Computed values

When 119Sn Mössbauer spectroscopy of Y4SnBiSe2 (P2/m) is calculated with r²SCAN+rVV10, the isomer shift against CaSnO3 or SnO2 (Sn) is 1.86 mm/s, the quadrupole splitting (Sn) is -0.08 mm/s, the field gradient Vzz (Sn) is 0.84 ×10²¹ V/m² and the field gradient's asymmetry (Sn) is 0.84.

When 119Sn Mössbauer spectroscopy of C8H12Cl4N4Sn (P21/c) is calculated with r²SCAN+rVV10, the isomer shift against CaSnO3 or SnO2 (Sn) is 1.44 mm/s, the quadrupole splitting (Sn) is 4.39 mm/s, the field gradient Vzz (Sn) is -52.8 ×10²¹ V/m² and the field gradient's asymmetry (Sn) is 0.09.